When Bi2P2TeS [Pmn21] is calculated with DFT (LDA) (remark: doubtful: it includes the strain energy of another functional's geometry), the ΔE_mix vs. Pnma BiPTe and Pnma BiPS is 18.60 meV per atom.